Computed values

α-cristobalite SiO2(101) with 4.9 single silanols per nm², band of the Si-O stretch of OH bonded to Si (the lower in wavenumber of 2 such; one mode per cell) at the reacting site after the step O-H* + Hf(MeCp)2Me(OMe) → O-Hf(MeCp)2(OMe)* + CH4, 1.6 nm² cell by PBEsol (remark: another conformer than in r2SCAN+rVV10; the product may have lower forms) => average length of the bonds undergoing the stretching vibration 1.632 Å